Calculated properties

At the DFT (r2SCAN) level, SnTe2 (tin ditelluride) (Fd-3m, no. 227) shows a density of 6.148 g/cm³, a mean distance to the nearest neighbour of 2.967 Å, a lattice constant a of 11.73 Å and a mean distance from the Te site to its 3 nearest neighbours of 2.967 Å.

According to hybrid DFT (HSE06), Rb3TeO3F3 (R3, no. 146) (on the lattice of Cs3TeO3F3) has a theoretical band gap of 4.2 eV.

At the PET-MAD-S 1.6 (machine-learned potential) level, cubic pyrochlore calcium pyrotantalate (-1.6% uniaxial strain along [111]) shows an energy relative to the unstrained cell of 2.828 meV/atom and a uniaxial stress, positive in tension of -4.446 GPa.

According to PET-OMAD-S (machine-learned potential), K2GeI4 (I4/mmm, no. 139) (remark: without LO-TO splitting) has a top optical phonon of 100 cm-1.

According to hybrid DFT (HSE06), Pb4SSeTe2 (P4/mmm, no. 123) has a theoretical smallest direct gap of 0.457 eV.

According to DSH, Pb4Cd2O4BrCl3 (P1, no. 1) (-0.75% biaxial strain in the (010) plane) has a theoretical smallest direct gap of 4.271 eV.

At the DFT (PBEsol) level, SrCu2O2 (I41/amd, no. 141) shows a hole mass (harmonic mean over directions) of 0.685 m_e.

At the PBEsol+SOC level, Fe2Pt3Ni7 (C2/m, no. 12) shows a net moment of 0.9 μB/atom.

At the PET-OMat-S (machine-learned potential) level, RuAuP (F-43m) shows a bulk modulus of 173 GPa.

At the DFT (r2SCAN) level, ScY2AlGaN5 (Cm, no. 8) shows a density of 4.628 g/cm³, a mean distance to the nearest neighbour of 2.019 Å, a lattice constant a of 11.67 Å, a lattice constant b of 3.451 Å, a lattice constant c of 8.431 Å and a β of the conventional cell of 124.6 °.

According to MS-PBEl, MnCu4Cd5 (P4/mmm, no. 123) has a density of states within about 0.2 eV of the Fermi level of 0.310 states/eV per atom and a largest spin moment on one atom of 3.951 μB.

According to BEEF-vdW, A15 V3Al (+0.5% biaxial strain in the (001) plane) (remark: doubtful) has an energy relative to the unstrained cell of -0.520 meV/atom.

According to r2SCAN+D3(BJ), TiSe5 (Cmcm, no. 63) (at 1 GPa) has a volume of 23 Å³/atom.

According to rev-vdW-DF2, H4NiO2I2 (Pmna, no. 53) (at 2.5 GPa) has a largest spin moment on one atom of 1.352 μB.

At the DFT (r2SCAN) level, IrCoCu2Al6 (P3m1, no. 156) (+2.25% shear strain between [0001] and [1-100]) shows a density of states within about 0.2 eV of the Fermi level of 0.232 states/eV per atom, an energy relative to the unstrained cell of 2.055 meV/atom and a shear stress of 1.986 GPa.

At the hybrid DFT (HSE06) level, EuMg5 (P6/mmm, no. 191) shows a density of states within about 0.2 eV of the Fermi level of 0.522 states/eV per atom, a spin polarisation near the Fermi level of -4.50 % and a largest spin moment on one atom of 7.059 μB.